Relaxed structures from a DFT study of Sb on B's site beside an adatom of H in free-standing monolayer h-BN

They can include metastable forms and reference structures, such as a clean host or a free molecule. Learned potentials proposed many of the starting structures, and made any amorphous part.

A slab (B80HN81Sb, charge +2, net moment 1 μB), relaxed in r2SCAN+rVV10:
163
Lattice="22.4948 0 0 -11.2474 19.4811 0 0 0 16" pbc="T T F"
H -10.641 19.132 6.809
N 2.498 10.102 7.141
N 4.998 10.102 7.136
B 1.248 10.825 7.149
B 3.748 10.823 7.135
N 1.248 12.267 7.146
N 3.747 12.267 7.14
B 2.497 12.988 7.149
N 8.751 3.61 7.246
B 7.505 4.333 7.243
B 10.001 4.33 7.24
N 5.001 5.775 7.226
N 7.501 5.774 7.21
N 10 5.772 7.223
B 3.753 6.5 7.214
B 6.251 6.496 7.195
B 8.751 6.495 7.202
B 11.25 6.492 7.233
N 1.248 7.938 7.201
N 3.749 7.94 7.167
N 6.249 7.938 7.163
N 8.749 7.936 7.184
N 11.248 7.935 7.221
B -2.502 8.66 7.246
B -0.002 8.66 7.205
B 2.498 8.66 7.165
B 4.999 8.661 7.151
B 7.5 8.658 7.166
B 9.998 8.655 7.2
B 12.498 8.655 7.237
N -4.999 10.099 7.24
N -2.501 10.101 7.21
N -0.002 10.102 7.171
N 7.498 10.1 7.162
N 9.997 10.098 7.207
N 12.497 10.098 7.241
B -3.75 10.822 7.219
B -1.252 10.823 7.182
B 6.247 10.821 7.15
B 8.747 10.819 7.193
B 11.247 10.816 7.239
B 16.247 10.818 7.246
N -3.75 12.266 7.213
N -1.252 12.267 7.174
N 6.246 12.264 7.166
N 8.746 12.263 7.223
B -5 12.984 7.238
B -2.501 12.988 7.195
B -0.001 12.988 7.162
B 4.997 12.988 7.164
B 7.495 12.981 7.212
N -2.501 14.432 7.203
N -0.002 14.432 7.174
N 2.498 14.432 7.172
N 4.997 14.431 7.201
B -3.748 15.151 7.234
B -1.251 15.153 7.196
B 1.248 15.154 7.183
B 3.747 15.153 7.205
N -1.25 16.596 7.215
N 1.249 16.596 7.211
B -2.497 17.319 7.24
B 0.001 17.318 7.222
B 2.497 17.318 7.247
N 0.002 18.761 7.243
B 7.51 0.005 7.287
B 10.002 0.002 7.251
B 12.498 0.002 7.27
N 7.502 1.447 7.286
N 10.001 1.445 7.256
N 12.5 1.444 7.286
B 6.259 2.173 7.315
B 8.754 2.169 7.261
B 11.252 2.166 7.266
B 13.749 2.165 7.329
N 6.253 3.612 7.284
N 11.25 3.608 7.261
N 13.749 3.608 7.326
B 5.007 4.338 7.292
B 12.5 4.33 7.281
N 2.502 5.78 7.264
N 12.499 5.771 7.264
N 14.998 5.77 7.324
B -3.752 6.495 7.35
B -1.255 6.499 7.329
B 1.248 6.5 7.267
B 13.748 6.491 7.28
B 16.247 6.492 7.327
N -3.75 7.936 7.283
N -1.252 7.938 7.251
N 13.748 7.934 7.258
N 16.247 7.933 7.283
B 14.998 8.654 7.262
B 17.495 8.656 7.267
N 14.997 10.097 7.252
B 13.746 10.816 7.256
N -6.248 12.261 7.252
N 11.246 12.26 7.28
N 13.746 12.261 7.281
B 9.994 12.976 7.288
B 12.495 12.974 7.311
B 14.999 12.975 7.283
N -7.496 14.421 7.317
N -5 14.43 7.251
N 7.492 14.424 7.262
B -6.246 15.145 7.292
B 6.242 15.15 7.266
N -6.25 16.596 7.312
N -3.75 16.597 7.253
N 3.747 16.597 7.252
B -4.992 17.318 7.294
B 4.992 17.318 7.329
N -4.99 18.763 7.32
N -2.495 18.762 7.256
N 2.5 18.761 7.285
B 5.028 0.011 7.376
B 14.994 0.002 7.351
N 5.003 1.45 7.383
N 14.999 1.444 7.381
N 3.754 3.616 7.378
N 16.247 3.607 7.44
B 2.509 4.349 7.363
B 14.998 4.328 7.362
N -2.502 5.775 7.391
N -0.003 5.779 7.351
N 17.497 5.769 7.38
N 9.993 14.422 7.375
N 12.493 14.423 7.379
B 8.735 15.134 7.361
B 13.752 15.121 7.373
N -8.743 16.576 7.403
N 6.241 16.594 7.35
B -7.486 17.31 7.362
N -7.479 18.765 7.405
N 4.995 18.761 7.391
B 2.571 0.033 7.467
B 17.481 0.002 7.521
B 3.766 2.184 7.455
B 16.247 2.167 7.464
N 1.258 3.637 7.494
B -2.508 4.341 7.521
B -0.005 4.349 7.491
B 17.495 4.328 7.464
B 11.239 15.128 7.452
N 8.727 16.573 7.492
B 12.504 17.238 7.466
B 7.479 17.311 7.49
N -9.955 18.735 7.452
N 17.497 1.444 7.576
N 2.503 1.456 7.605
N -1.256 3.625 7.609
N 18.745 3.606 7.576
N 11.238 16.586 7.603
N 7.48 18.756 7.608
B 18.742 2.166 7.697
B 1.265 2.236 7.754
B 9.943 17.267 7.752
N 19.993 1.444 7.93
B -1.263 2.218 7.91
B 8.695 19.465 7.909
N 0.03 1.614 8.162
N 9.865 18.648 8.16
Sb -11.09 19.39 9.191

A slab (B80HN81Sb, charge +1), relaxed in r2SCAN+rVV10:
163
Lattice="22.4948 0 0 -11.2474 19.4811 0 0 0 16" pbc="T T F"
H -10.641 19.132 6.81
B 10.004 0.003 7.246
N 3.749 7.939 7.229
N 6.249 7.937 7.227
N 8.749 7.936 7.243
B 2.499 8.662 7.23
B 5 8.66 7.214
B 7.5 8.657 7.226
B 9.999 8.654 7.247
N -0.002 10.102 7.242
N 2.498 10.102 7.203
N 4.998 10.101 7.195
N 7.498 10.099 7.216
N 9.998 10.098 7.246
B -1.252 10.824 7.246
B 1.248 10.824 7.21
B 3.748 10.823 7.19
B 6.247 10.82 7.203
B 8.747 10.816 7.237
N -1.252 12.267 7.223
N 1.248 12.267 7.194
N 3.748 12.266 7.184
N 6.246 12.263 7.209
B -2.5 12.987 7.231
B -0.001 12.989 7.202
B 2.497 12.988 7.187
B 4.996 12.986 7.203
B 7.493 12.978 7.249
N -2.502 14.432 7.222
N -0.002 14.432 7.195
N 2.498 14.432 7.194
N 4.997 14.431 7.228
B -3.747 15.151 7.244
B -1.25 15.153 7.207
B 1.248 15.154 7.196
B 3.746 15.153 7.224
N -1.25 16.597 7.21
N 1.249 16.597 7.21
B -2.495 17.319 7.235
B 0.001 17.319 7.214
B 2.497 17.319 7.248
N -2.496 18.762 7.25
N 0.002 18.762 7.233
B 7.512 0.005 7.29
B 12.499 0.003 7.267
N 7.502 1.447 7.301
N 10.001 1.445 7.264
N 12.501 1.445 7.294
B 6.261 2.174 7.339
B 8.756 2.169 7.281
B 11.252 2.167 7.282
B 13.749 2.166 7.347
N 6.253 3.612 7.324
N 8.751 3.61 7.285
N 11.25 3.608 7.294
B 5.008 4.339 7.335
B 7.506 4.334 7.291
B 10.003 4.331 7.283
B 12.5 4.329 7.316
N 2.502 5.781 7.316
N 5.001 5.775 7.281
N 7.501 5.774 7.27
N 10 5.772 7.276
N 12.499 5.771 7.304
B 1.248 6.502 7.33
B 3.754 6.502 7.271
B 6.253 6.497 7.256
B 8.752 6.494 7.261
B 11.25 6.492 7.278
B 13.748 6.491 7.316
N -3.751 7.936 7.348
N -1.252 7.939 7.329
N 1.248 7.939 7.272
N 11.249 7.934 7.261
N 13.748 7.933 7.288
N 16.247 7.933 7.324
B -2.503 8.66 7.317
B -0.003 8.662 7.28
B 12.498 8.652 7.267
B 14.997 8.653 7.293
B 17.494 8.656 7.317
N -4.999 10.099 7.283
N -2.501 10.102 7.276
N 12.497 10.097 7.263
N 14.996 10.097 7.274
B -3.75 10.821 7.269
B 11.247 10.813 7.266
B 13.747 10.813 7.274
B 16.247 10.816 7.275
N -6.249 12.261 7.272
N -3.751 12.266 7.251
N 8.746 12.261 7.261
N 11.246 12.259 7.302
N 13.746 12.26 7.294
B -4.998 12.983 7.262
B 9.994 12.973 7.316
B 12.495 12.971 7.326
B 14.999 12.972 7.296
N -7.496 14.421 7.325
N -5.001 14.43 7.264
N 7.493 14.423 7.292
B -6.245 15.144 7.299
B 6.241 15.149 7.291
N -6.25 16.596 7.313
N -3.75 16.597 7.253
N 3.748 16.597 7.261
B -4.99 17.318 7.294
B 4.991 17.318 7.342
N -4.99 18.763 7.322
N 2.5 18.762 7.283
B 5.029 0.011 7.383
B 14.993 0.003 7.359
N 5.003 1.449 7.4
N 15 1.444 7.396
N 3.754 3.615 7.411
N 13.749 3.607 7.355
B 14.996 4.329 7.396
B 2.509 4.351 7.404
N -0.003 5.779 7.414
N 14.998 5.77 7.362
N 17.496 5.769 7.431
B -1.256 6.501 7.4
B 16.246 6.491 7.371
B 18.741 6.497 7.412
N 9.993 14.421 7.398
N 12.494 14.422 7.392
B 8.734 15.131 7.384
B 13.752 15.119 7.38
N -8.743 16.575 7.405
N 6.242 16.594 7.368
B -7.486 17.309 7.364
N -7.48 18.765 7.407
N 4.996 18.761 7.402
B 2.573 0.034 7.473
B 17.48 0.002 7.539
B 3.767 2.184 7.477
B 16.245 2.167 7.489
N 1.258 3.637 7.53
N 16.247 3.607 7.474
B 17.493 4.329 7.507
B -0.006 4.351 7.541
N -2.503 5.775 7.456
B 11.239 15.125 7.467
N 8.727 16.572 7.509
B 12.504 17.235 7.469
B 7.477 17.31 7.508
N -9.955 18.734 7.452
N 17.497 1.443 7.601
N 2.502 1.454 7.62
N 18.745 3.606 7.62
B 19.984 4.342 7.573
N 11.239 16.585 7.613
N 7.48 18.756 7.627
B 18.74 2.167 7.728
N -1.257 3.625 7.655
B 1.265 2.236 7.777
B 9.943 17.265 7.764
B -1.264 2.218 7.941
B 8.693 19.464 7.928
N 19.994 1.442 7.958
N 0.031 1.611 8.182
N 9.866 18.646 8.171
Sb -11.084 19.38 9.19

A slab (B80HN81Sb, net moment 1 μB), relaxed in r2SCAN+rVV10:
163
Lattice="22.4948 0 0 -11.2474 19.4811 0 0 0 16" pbc="T T F"
H -10.786 19.214 6.699
N -9.921 18.715 6.845
B 2.511 0.003 7.098
N 4.998 10.102 7.149
B 12.501 17.305 7.098
B 5.003 0 7.21
B 7.5 0.001 7.237
N 4.995 1.444 7.211
N 7.497 1.444 7.233
B 3.741 2.162 7.249
B 6.246 2.165 7.218
B 8.747 2.165 7.248
N 3.747 3.607 7.235
N 6.248 3.608 7.215
N 8.748 3.608 7.244
B 2.5 4.337 7.229
B 4.997 4.328 7.206
B 7.498 4.329 7.222
N 2.499 5.777 7.177
N 4.998 5.772 7.179
N 7.498 5.772 7.21
B 1.248 6.496 7.199
B 3.749 6.496 7.164
B 6.248 6.493 7.184
B 8.748 6.494 7.223
N -1.252 7.937 7.229
N 1.248 7.938 7.174
N 3.749 7.938 7.151
N 6.248 7.937 7.169
N 8.748 7.937 7.209
B -2.501 8.658 7.245
B -0.002 8.659 7.196
B 2.498 8.659 7.157
B 4.998 8.659 7.154
B 7.498 8.658 7.181
B 9.998 8.658 7.222
N -2.501 10.101 7.232
N -0.001 10.102 7.192
N 2.498 10.102 7.156
N 7.498 10.101 7.169
N 9.997 10.101 7.208
N 12.497 10.101 7.239
B -3.75 10.822 7.243
B -1.251 10.823 7.213
B 1.248 10.823 7.176
B 3.748 10.823 7.152
B 6.248 10.822 7.155
B 8.748 10.823 7.183
B 11.247 10.823 7.218
B 13.746 10.823 7.242
N -6.249 12.264 7.242
N -3.75 12.265 7.238
N -1.251 12.266 7.217
N 1.248 12.266 7.184
N 3.748 12.266 7.158
N 6.247 12.265 7.152
N 8.747 12.266 7.179
N 11.246 12.266 7.211
N 13.745 12.266 7.228
B -7.498 12.985 7.232
B -4.999 12.986 7.238
B -2.5 12.987 7.23
B -0.001 12.988 7.206
B 2.498 12.988 7.177
B 4.997 12.988 7.159
B 7.496 12.986 7.165
B 9.997 12.989 7.205
B 12.495 12.989 7.214
N -7.497 14.428 7.223
N -4.998 14.429 7.23
N -2.499 14.43 7.233
N -0.001 14.431 7.219
N 2.498 14.431 7.195
N 4.996 14.431 7.178
N 7.494 14.428 7.179
N 9.997 14.432 7.234
N 12.494 14.433 7.208
B -8.746 15.148 7.207
B 8.742 15.147 7.23
B -6.248 15.151 7.215
B -3.749 15.152 7.232
B -1.25 15.152 7.232
B 1.249 15.153 7.217
B 3.747 15.153 7.201
B 6.246 15.152 7.202
B 11.245 15.16 7.247
N -8.744 16.587 7.163
N -6.246 16.594 7.194
N -3.748 16.595 7.233
N -1.25 16.595 7.243
N 1.249 16.596 7.237
N 3.748 16.596 7.234
B -7.495 17.315 7.159
B -4.997 17.316 7.218
B -2.499 17.317 7.243
B 0 17.317 7.249
N -7.49 18.76 7.164
N -4.996 18.759 7.226
N -2.498 18.76 7.248
B 9.998 0.001 7.26
B 12.498 0.001 7.282
B 14.997 0.001 7.322
N 2.484 1.44 7.311
N 9.998 1.444 7.265
N 12.499 1.444 7.299
B 11.248 2.165 7.284
B 13.75 2.164 7.33
N 1.254 3.625 7.33
N 11.248 3.608 7.285
N 13.749 3.607 7.336
B 9.998 4.329 7.261
B 12.498 4.329 7.306
N -2.501 5.772 7.324
N -0.002 5.776 7.262
N 9.998 5.772 7.252
N 12.498 5.772 7.295
N 14.998 5.771 7.333
B -3.75 6.492 7.317
B -1.252 6.495 7.269
B 11.248 6.493 7.266
B 13.748 6.493 7.303
B 16.248 6.491 7.326
N -3.75 7.935 7.276
N 11.247 7.936 7.25
N 13.747 7.936 7.281
N 16.246 7.934 7.293
B -4.999 8.657 7.276
B 12.497 8.658 7.257
B 14.997 8.657 7.278
N -4.999 10.1 7.257
N 14.996 10.1 7.258
B -6.249 10.821 7.253
N 6.244 16.595 7.265
N 8.735 16.583 7.331
N 11.242 16.609 7.31
B 2.499 17.318 7.251
B 4.996 17.318 7.274
N 0.001 18.76 7.264
N 2.5 18.761 7.282
N 4.998 18.761 7.329
B 17.494 0 7.426
N 15.001 1.443 7.357
B 16.253 2.163 7.418
N 16.249 3.606 7.409
B -2.501 4.331 7.422
B -0.001 4.337 7.36
B 14.999 4.327 7.359
B 17.5 4.324 7.416
N 17.498 5.768 7.352
B 7.491 17.313 7.362
N 17.503 1.442 7.492
B 1.261 2.197 7.548
N -1.251 3.615 7.469
N 18.75 3.602 7.49
B 9.975 17.29 7.548
N 7.49 18.757 7.472
B 18.758 2.157 7.592
N 20.006 1.437 7.79
B -1.237 2.199 7.766
B 8.725 19.452 7.767
N 0.046 1.586 8.008
N 9.897 18.648 8.008
Sb 22.484 0.006 9.301

A slab (B80HN81Sb, charge +1), relaxed in HSE06:
163
Lattice="22.4557 0 0 -11.2278 19.4472 0 0 0 16" pbc="T T F"
H -10.618 19.094 6.817
N 1.245 12.246 7.149
N 8.736 3.603 7.247
B 7.492 4.327 7.249
B 9.985 4.323 7.24
N 4.992 5.765 7.246
N 7.487 5.764 7.217
N 9.982 5.762 7.224
B 3.747 6.491 7.239
B 6.242 6.486 7.21
B 8.736 6.483 7.206
B 11.23 6.481 7.236
N 1.246 7.925 7.228
N 3.743 7.926 7.194
N 6.238 7.924 7.178
N 8.734 7.922 7.188
N 11.229 7.921 7.225
B -0.003 8.646 7.225
B 2.494 8.647 7.19
B 4.992 8.645 7.172
B 7.487 8.642 7.175
B 9.982 8.639 7.204
B 12.476 8.638 7.243
N -4.991 10.081 7.242
N -2.498 10.083 7.213
N -0.003 10.084 7.182
N 2.493 10.085 7.159
N 4.989 10.084 7.153
N 7.485 10.082 7.169
N 9.98 10.081 7.21
N 12.475 10.079 7.248
B -3.745 10.802 7.219
B -1.25 10.805 7.186
B 1.245 10.805 7.16
B 3.741 10.805 7.15
B 6.236 10.802 7.162
B 8.732 10.798 7.198
B 11.227 10.795 7.245
N -3.745 12.244 7.209
N -1.25 12.245 7.173
N 3.741 12.245 7.15
N 6.235 12.243 7.174
N 8.731 12.241 7.228
B -4.99 12.96 7.238
B -2.497 12.964 7.191
B -0.002 12.966 7.162
B 2.493 12.966 7.155
B 4.987 12.964 7.173
B 7.48 12.957 7.219
N -2.498 14.407 7.2
N -0.002 14.407 7.173
N 2.493 14.407 7.176
N 4.988 14.406 7.21
B -3.741 15.125 7.234
B -1.248 15.127 7.194
B 1.246 15.127 7.185
B 3.739 15.127 7.212
N -1.249 16.568 7.217
N 1.246 16.568 7.215
B -2.491 17.288 7.244
B 0 17.289 7.225
N 0.002 18.729 7.247
B 7.498 0.005 7.292
B 9.986 0.003 7.255
B 12.476 0.003 7.272
N 7.489 1.444 7.29
N 9.983 1.443 7.258
N 12.478 1.442 7.284
B 6.249 2.171 7.32
B 8.74 2.165 7.263
B 11.232 2.163 7.265
B 13.725 2.162 7.327
N 6.241 3.606 7.292
N 11.231 3.602 7.258
N 13.725 3.601 7.323
B 4.999 4.331 7.306
B 12.478 4.322 7.28
N 2.498 5.771 7.289
N 12.477 5.761 7.267
N 14.971 5.76 7.328
B 1.246 6.491 7.294
B 13.724 6.48 7.284
B 16.217 6.48 7.334
N -3.745 7.922 7.293
N -1.25 7.924 7.27
N 13.723 7.92 7.264
N 16.218 7.919 7.29
B -2.499 8.644 7.257
B 14.97 8.638 7.268
B 17.464 8.641 7.273
N 14.97 10.08 7.258
B 13.722 10.795 7.263
B 16.218 10.797 7.25
N -6.238 12.24 7.255
N 11.226 12.239 7.286
N 13.721 12.239 7.289
B 12.473 12.949 7.319
B 14.972 12.95 7.289
B 9.976 12.951 7.295
N -7.484 14.395 7.323
N -4.993 14.405 7.252
N 7.479 14.399 7.27
B -6.235 15.117 7.296
B 6.23 15.122 7.275
N -6.24 16.567 7.316
N -3.744 16.568 7.256
N 3.74 16.568 7.259
B -4.982 17.288 7.298
B 2.492 17.289 7.252
B 4.981 17.288 7.336
N -4.981 18.73 7.324
N -2.492 18.729 7.262
N 2.495 18.729 7.288
B 5.02 0.011 7.379
B 14.966 0.003 7.353
N 4.994 1.447 7.387
N 14.973 1.442 7.38
N 3.748 3.61 7.39
N 16.218 3.601 7.441
B 2.505 4.344 7.381
B 14.97 4.322 7.362
N -2.499 5.765 7.408
N -0.003 5.77 7.376
N 17.466 5.759 7.389
B -1.253 6.49 7.35
B 18.708 6.485 7.363
N 9.975 14.396 7.382
N 12.471 14.398 7.388
B 8.718 15.105 7.369
B 13.728 15.093 7.38
N -8.728 16.546 7.409
N 6.23 16.565 7.359
B -7.473 17.279 7.368
N -7.467 18.732 7.408
N 4.986 18.728 7.395
B 2.568 0.033 7.475
B 17.448 0.003 7.523
B 3.76 2.181 7.461
B 16.216 2.163 7.464
N 1.256 3.632 7.507
B -0.006 4.344 7.509
B 17.462 4.322 7.47
B 19.949 4.335 7.533
B 11.219 15.099 7.46
N 8.711 16.543 7.499
B 12.483 17.205 7.476
B 7.463 17.279 7.497
N -9.937 18.701 7.465
N 17.466 1.441 7.578
N 2.498 1.453 7.609
N -1.255 3.62 7.621
N 18.712 3.6 7.583
N 11.218 16.556 7.61
N 7.466 18.723 7.613
B 18.708 2.163 7.698
B 1.263 2.234 7.759
B 9.924 17.235 7.758
N 19.959 1.441 7.93
B -1.263 2.216 7.913
B 8.677 19.431 7.91
N 0.03 1.611 8.164
N 9.845 18.614 8.165
Sb -11.077 19.359 9.183

A slab (B80HN81Sb, net moment 1 μB), relaxed in HSE06:
163
Lattice="22.4557 0 0 -11.2278 19.4472 0 0 0 16" pbc="T T F"
H -10.767 19.181 6.708
N -9.904 18.683 6.849
B 2.508 0.002 7.089
N -8.727 16.557 7.143
B -7.482 17.284 7.136
B 12.48 17.274 7.089
N -7.475 18.727 7.143
B 4.996 0 7.188
B 7.488 0 7.218
B 9.982 0.001 7.243
N 4.987 1.441 7.198
N 7.485 1.441 7.224
B 3.734 2.158 7.238
B 6.235 2.161 7.211
B 8.733 2.161 7.246
N 3.741 3.601 7.227
N 6.237 3.602 7.216
B 2.497 4.329 7.22
B 4.989 4.321 7.207
B 7.485 4.322 7.232
N -0.002 5.766 7.241
N 2.496 5.767 7.17
N 4.99 5.762 7.186
N 7.485 5.762 7.228
B -1.25 6.483 7.247
B 1.246 6.484 7.186
B 3.743 6.485 7.166
B 6.238 6.482 7.2
B 8.733 6.482 7.246
N -1.249 7.923 7.209
N 1.246 7.924 7.163
N 3.743 7.925 7.156
N 6.238 7.923 7.189
N 8.733 7.923 7.235
B -2.496 8.643 7.226
B -0.002 8.644 7.181
B 2.494 8.644 7.154
B 4.99 8.644 7.167
B 7.485 8.643 7.204
B 9.98 8.643 7.247
N -4.99 10.082 7.248
N -2.496 10.083 7.214
N -0.001 10.084 7.176
N 2.494 10.084 7.153
N 4.99 10.084 7.159
N 7.485 10.084 7.189
N 9.98 10.084 7.229
B -6.238 10.802 7.249
B -3.743 10.803 7.228
B -1.248 10.804 7.194
B 1.247 10.804 7.164
B 3.742 10.804 7.153
B 6.237 10.803 7.167
B 8.733 10.804 7.201
B 11.228 10.804 7.235
N -6.237 12.243 7.232
N -3.742 12.244 7.22
N -1.248 12.244 7.196
N 1.247 12.245 7.169
N 3.742 12.245 7.152
N 6.236 12.243 7.155
N 8.733 12.245 7.187
N 11.227 12.245 7.219
N 13.722 12.245 7.228
B -7.484 12.962 7.222
B -4.99 12.964 7.22
B -2.495 12.964 7.207
B 0 12.965 7.185
B 2.494 12.965 7.163
B 4.989 12.965 7.152
B 7.484 12.963 7.166
B 9.98 12.966 7.208
B 12.474 12.967 7.214
N -7.483 14.402 7.204
N -4.989 14.404 7.206
N -2.494 14.405 7.207
N 0 14.406 7.194
N 2.494 14.406 7.173
N 4.988 14.405 7.161
N 7.481 14.402 7.169
N 9.98 14.407 7.228
N 12.473 14.408 7.2
B -8.73 15.121 7.19
B -6.236 15.124 7.191
B -3.742 15.125 7.205
B -1.247 15.126 7.205
B 1.247 15.126 7.191
B 3.742 15.127 7.177
B 6.235 15.126 7.184
B 8.727 15.12 7.22
B 11.226 15.134 7.239
N -6.235 16.564 7.166
N -3.741 16.566 7.204
N -1.247 16.566 7.215
N 1.248 16.567 7.209
N 3.742 16.567 7.204
N 6.234 16.566 7.239
B -4.988 17.286 7.19
B -2.494 17.287 7.216
B 0.001 17.287 7.222
B 2.495 17.288 7.221
B 4.988 17.288 7.243
N -4.986 18.727 7.201
N -2.493 18.727 7.227
N 0.001 18.728 7.242
B 12.477 0.001 7.261
B 14.971 0.001 7.292
N 2.481 1.438 7.302
N 9.981 1.441 7.258
N 12.478 1.441 7.286
N 14.975 1.441 7.331
B 11.229 2.161 7.28
B 13.726 2.161 7.316
N 1.252 3.618 7.317
N 8.733 3.602 7.253
N 11.229 3.601 7.293
N 13.725 3.601 7.331
B -0.001 4.329 7.34
B 9.981 4.321 7.274
B 12.477 4.321 7.313
N -2.496 5.762 7.298
N 9.981 5.762 7.274
N 12.476 5.762 7.311
N 14.972 5.761 7.333
N 17.468 5.758 7.334
B -3.743 6.481 7.296
B 11.228 6.482 7.288
B 13.724 6.481 7.314
B 16.22 6.479 7.32
N -3.743 7.922 7.259
N 11.228 7.923 7.275
N 13.723 7.922 7.296
N 16.219 7.921 7.292
B -4.99 8.642 7.267
B 12.476 8.643 7.277
B 14.971 8.642 7.285
N 12.475 10.083 7.256
N 14.97 10.083 7.264
B 13.723 10.804 7.25
N 8.72 16.553 7.316
N 11.223 16.58 7.302
B 7.478 17.283 7.339
N 2.496 18.728 7.254
N 4.99 18.728 7.295
B 17.463 0 7.393
B 16.225 2.159 7.391
N -1.249 3.61 7.445
N 16.221 3.599 7.387
B -2.496 4.324 7.395
B 14.973 4.32 7.35
B 17.47 4.316 7.392
N 7.477 18.724 7.444
N 17.473 1.439 7.458
B 1.259 2.194 7.537
N 18.718 3.595 7.459
B 9.957 17.26 7.536
B 18.726 2.153 7.56
B -1.235 2.196 7.742
B 8.708 19.419 7.742
N 19.971 1.434 7.76
N 0.043 1.585 7.995
N 9.876 18.617 7.995
Sb 22.426 0.017 9.292

A slab (B80HN81Sb, charge -1), relaxed in r2SCAN+rVV10:
163
Lattice="22.4948 0 0 -11.2474 19.4811 0 0 0 16" pbc="T T F"
N -9.928 18.719 6.628
H -10.804 19.224 6.675
N 2.498 10.102 6.95
B -9.999 17.327 6.926
B -8.759 19.477 6.927
B 7.495 -0.002 7.029
N 4.992 1.442 7.024
N 7.495 1.442 7.036
B 6.237 2.16 7.032
N 6.245 3.606 7.038
B 4.989 4.322 7.044
B 7.493 4.326 7.04
N 2.497 5.775 7.024
N 4.996 5.771 7.012
N 7.496 5.772 7.028
B 1.245 6.49 7.04
B 3.744 6.491 6.999
B 6.244 6.491 7.007
B 8.745 6.493 7.037
N -1.251 7.937 7.048
N 1.247 7.938 6.993
N 3.747 7.938 6.969
N 6.247 7.937 6.987
N 8.747 7.937 7.021
B -0.002 8.656 7.005
B 2.496 8.657 6.967
B 4.996 8.658 6.969
B 7.496 8.659 6.998
B 9.997 8.661 7.032
N -4.999 10.1 7.043
N -2.5 10.101 7.016
N -0.001 10.102 6.977
N 4.997 10.102 6.959
N 7.497 10.103 6.989
N 9.997 10.103 7.021
N 12.497 10.103 7.038
N 14.996 10.101 7.048
B -6.249 10.823 7.035
B -3.75 10.822 7.019
B -1.251 10.822 6.989
B 1.248 10.822 6.959
B 3.748 10.823 6.954
B 6.247 10.825 6.975
B 8.748 10.828 7.006
B 11.247 10.829 7.027
B 13.746 10.827 7.034
N -6.248 12.265 7.013
N -3.749 12.265 7
N -1.25 12.266 6.977
N 1.249 12.266 6.96
N 3.747 12.267 6.964
N 6.247 12.267 6.983
N 8.747 12.269 7.014
N 11.247 12.27 7.027
N 13.746 12.269 7.016
B -7.499 12.991 7.011
B -5 12.988 7.003
B -2.5 12.987 6.988
B -0.001 12.987 6.973
B 2.499 12.989 6.972
B 4.998 12.99 6.985
B 7.498 12.993 7.009
B 9.998 13 7.041
B 12.495 12.999 7.018
N -7.496 14.429 7.001
N -4.997 14.429 6.992
N -2.499 14.43 6.987
N 0 14.43 6.988
N 2.498 14.431 6.998
N 4.996 14.431 7.017
N 7.494 14.431 7.039
N 12.494 14.437 7.015
B -8.749 15.159 7.001
B -6.25 15.154 6.989
B -3.75 15.152 6.992
B -1.25 15.152 6.997
B 1.25 15.153 7.008
B 3.749 15.154 7.03
N -8.745 16.59 6.959
N -6.246 16.593 6.974
N -3.747 16.594 7
N -1.249 16.595 7.017
N 1.249 16.595 7.04
B -7.503 17.319 6.956
B -5.002 17.316 6.996
B -2.501 17.316 7.018
B 0 17.317 7.043
N -7.493 18.759 6.963
N -4.997 18.758 7.013
N -2.499 18.759 7.034
B -6.255 19.478 7.01
B 9.997 -0.001 7.059
B 12.499 -0.001 7.109
N 9.997 1.443 7.072
N 12.499 1.443 7.132
B 3.725 2.151 7.087
B 8.743 2.162 7.055
B 11.248 2.163 7.104
N 3.744 3.604 7.085
N 8.746 3.607 7.055
N 11.248 3.607 7.106
B 2.491 4.326 7.088
B 9.996 4.328 7.075
B 12.499 4.327 7.137
N -0.002 5.775 7.113
N 9.997 5.772 7.064
N 12.498 5.772 7.117
B -1.251 6.49 7.113
B 11.247 6.493 7.079
B 13.749 6.492 7.129
N -3.749 7.936 7.094
N 11.247 7.937 7.057
N 13.747 7.936 7.091
N 16.247 7.935 7.109
B -4.998 8.656 7.082
B -2.5 8.656 7.052
B 12.498 8.66 7.062
B 14.998 8.658 7.083
N 9.998 14.437 7.085
B 6.249 15.157 7.061
B 8.746 15.161 7.097
B 11.247 15.179 7.083
N 3.747 16.595 7.077
N 6.244 16.595 7.137
B 2.501 17.317 7.08
B 5.001 17.318 7.141
N 0 18.76 7.069
N 2.499 18.76 7.122
B 15.001 -0.001 7.185
N 2.481 1.435 7.153
N 15 1.442 7.225
B 13.753 2.162 7.182
N 1.252 3.619 7.195
N 13.748 3.607 7.185
B -0.001 4.327 7.228
B 15.003 4.325 7.217
N -2.5 5.772 7.178
N 14.998 5.771 7.177
N 17.499 5.769 7.205
B -3.746 6.489 7.16
B 16.251 6.489 7.165
N 8.739 16.588 7.208
N 11.246 16.615 7.153
B 7.499 17.318 7.247
N 4.998 18.759 7.205
B 16.259 2.159 7.297
N -1.25 3.616 7.348
N 16.249 3.606 7.283
B -2.494 4.325 7.294
B 17.507 4.32 7.286
B 6.255 19.478 7.315
N 17.502 1.441 7.374
B 1.245 2.173 7.427
N 18.751 3.603 7.36
B 9.989 17.317 7.431
N 7.49 18.756 7.367
B 18.772 2.149 7.462
N 20.008 1.437 7.642
B -1.22 2.185 7.659
B 8.746 19.446 7.667
N 0.047 1.574 7.893
N 9.911 18.655 7.895
Sb 22.402 0.057 9.372
